DFT results

r2SCAN meta-GGA predicts that a vacancy–O defect pair (V_{N}–O_{N}) in β-N4Si3 (charge 0, on the N site with 3 Si at 1.73 Å and the N site with 3 Si at 1.73 to 1.74 Å, atom: N with 3 Si at 1.71 to 1.72 Å, 3.1 Å from the defect) (remark: the vacancy's electrons may be shared out unevenly) has a N Bader charge q (ground state) of -2.33 e and a Bader charge difference Δq of N (defective minus pristine crystal) of -0.02 e.